{"formula": "cubic TiC", "case": "point defect Re_Ti, 12.5% Re", "xc": "mBEEF", "electronic density of states near the Fermi level (within about 0.4 eV) [states/eV per atom]": 0.331}
{"formula": "(100)-oriented Cu2SiSSe2 surface", "sg": "Cmc21", "case": "11.4 Å film", "xc": "MS-PBEl", "remark": "doubtful: it includes the strain energy of another functional's geometry", "surface energy σ [J/m2]": 0.01}